cubic YLaAgCu (space group F-43m, cubic) by WC (remark: doubtful) => mean Fermi velocity 3.413 10⁵ m/s
orthorhombic La2CuSi (space group Pmmm, orthorhombic) by DFT-r2SCAN (remark: doubtful) => mean Fermi velocity 3.609 10⁵ m/s
cubic ScZrRuCu (space group F-43m, cubic) by mBEEF (remark: doubtful) => mean Fermi velocity 4.693 10⁵ m/s
tetragonal PtCdAgZn (space group P4mm, tetragonal) by DFT-PBEsol (remark: doubtful) => mean Fermi velocity 8.313 10⁵ m/s
orthorhombic AgCu3 (space group Pmmm, orthorhombic) by SCAN (remark: doubtful) => mean Fermi velocity 9.809 10⁵ m/s
cubic MoGe (space group Pm-3m, cubic), on the lattice of MoSi by TM (remark: doubtful) => mean Fermi velocity 4.302 10⁵ m/s
L1₂-ordered Pt3Ag by DFT (LDA) (remark: doubtful) => mean Fermi velocity 3.928 10⁵ m/s
cubic In3Sn (space group Pm-3m, cubic) by N12-SX => mean Fermi velocity 13.28 10⁵ m/s
tetragonal MgAu2Zn (space group P4/mmm, tetragonal) by DFT-PBEsol (remark: doubtful) => mean Fermi velocity 13.19 10⁵ m/s
TiS (space group P63/mmc) by DFT-r2SCAN => mean Fermi velocity 2.746 10⁵ m/s
tetragonal PtCd (space group P4/nmm, tetragonal) by DFT-r2SCAN (remark: doubtful) => mean Fermi velocity 7.287 10⁵ m/s
Y2NiMg (space group P4/mmm), on the lattice of Y2NiZn by DFT-HSE06 (remark: doubtful) => mean Fermi velocity 5.510 10⁵ m/s
L12 CoPd3 by MVS (remark: doubtful) => mean Fermi velocity 2.213 10⁵ m/s
tetragonal Ta2MoZn (space group P4/mmm, tetragonal) by HSEsol (remark: doubtful) => mean Fermi velocity 4.953 10⁵ m/s
tetragonal Ir2InPb (space group P4/mmm, tetragonal), on the lattice of Ir2InGa by WC (remark: doubtful) => mean Fermi velocity 7.505 10⁵ m/s
vulcanite copper monotelluride (space group Pmmn, orthorhombic) by HSE12s+SOC => mean Fermi velocity 8.747 10⁵ m/s